r²SCAN on HSE06 geometries predicts that Ga on In's site in bixbyite In2O3 in Ia-3 (charge +1, spin 1/2, on the In site with 6 O at a mean 2.18 Å, about C1 symmetry, nucleus: Ga with 6 O at 1.97 to 2.13 Å, part of the defect, 2.13 Å from the atom with the most spin) (remark: the isotropic part lacks core polarization; in a test radical the isotropic part was over 25% off the all-electron value) has an isotropic hf interaction constant a of ⁶⁹Ga of -45.6 MHz and a Ga-69 dipolar hyperfine constant A_dip (A∥ = A_iso + 2A_dip) of -0.75 MHz.
PBEsol on HSE06 geometries gives a Zn vacancy adjacent to a substitutional Al impurity at the Zn site in monoclinic GaInO4Zn in P2/m (Ga and Zn ordered in rows, charge 0, spin 1/2, about C1 symmetry, nucleus: Ga with 4 O at 1.87 to 1.88 Å, 2.36 Å from the atom with the most spin) (remark: this charge is never the stable one; the isotropic part lacks core polarization) an isotropic hf interaction constant a of ⁶⁹Ga of -47.1 MHz and a Ga-69 dipolar hyperfine constant A_dip (A∥ = A_iso + 2A_dip) of 0.72 MHz.
HSE06 gives a N vacancy adjacent to a substitutional Fe impurity at the Ga site in GaN (charge 0, spin 2, about Cs symmetry, nucleus: Ga with 3 N at 1.94 Å, 3.08 Å from the atom with the most spin) (remark: the isotropic part lacks core polarization) an isotropic hf interaction constant a of ⁶⁹Ga of 10.7 MHz and a Ga-69 dipolar hyperfine constant A_dip (A∥ = A_iso + 2A_dip) of 1.05 MHz.
r²SCAN on HSE06 geometries predicts that a substitutional Cr impurity at the Ga site in β-Ga2O3 (charge 0, spin 3/2, on the Ga site with 6 O at a mean 2.00 Å, about Cs symmetry, nucleus: Ga with 6 O at 1.94 to 2.09 Å, 3.04 Å from the atom with the most spin, mean of 2 alike) (remark: the isotropic part lacks core polarization; in a test radical the isotropic part was over 25% off the all-electron value) has an isotropic hf interaction constant a of ⁶⁹Ga of 29.4 MHz and a Ga-69 dipolar hyperfine constant A_dip (A∥ = A_iso + 2A_dip) of 0.92 MHz.
DD-PBE0 on HSE06 geometries predicts that a native As interstitial in AsGa (charge 0, spin 1/2, about Cs symmetry, nucleus: Ga with 4 As at 2.44 to 2.46 Å, 5.6 Å from the atom with the most spin, mean of 2 alike) (remark: the isotropic part lacks core polarization) has an isotropic hf interaction constant a of ⁶⁹Ga of 33.9 MHz and a Ga-69 dipolar hyperfine constant A_dip (A∥ = A_iso + 2A_dip) of 3.99 MHz.
PBEsol on HSE06 geometries predicts that the C interstitial adjacent to a substitutional Ga dopant in Si (charge 0, spin 1/2, about C2v symmetry, nucleus: Ga with 1 C at 1.92 Å and 2 Si at 2.32 Å, part of the defect, 1.92 Å from the atom with the most spin) (remark: the isotropic part lacks core polarization) has an isotropic hf interaction constant a of ⁶⁹Ga of -56.0 MHz and a Ga-69 dipolar hyperfine constant A_dip (A∥ = A_iso + 2A_dip) of 1.33 MHz.